Simulation summary

orthorhombic SiS2 [Ibam] / LDA (VWN) / theoretical E_g (direct): 3.125 eV
C₃H₆O [P2₁/c], pressurized to 1.5 GPa / HSE06+D3(BJ) / theoretical E_g (direct): 5.264 eV / hole effective mass m_h* harmonically averaged over directions: 5.027 m_0